First-principles data

| compound | case | theory | remark | net Mo gain per ALD cycle at a substrate temperature of 300 °C [atoms/nm²] | net Mo gain per ALD cycle at a substrate temperature of 400 °C [atoms/nm²] |
|---|---|---|---|---|---|
| thermal ALD of Mo on Mo(321) from MoCl5, then SiH4 | doses: 10 Pa for 2 s then 100 Pa for 10 s, with 5 s purges | a mean-field microkinetic model on r2SCAN+rVV10//rev-vdW-DF2 (worse than guessing on published processes) | this model missed its lab check; every site acts as a step edge in the model; some by-products' volatility is assumed; self-limited growth | 0.63 | 3.0 |